Within HSE06, TiPS (Immm) is found to have a calculated band gap of 0.00 eV.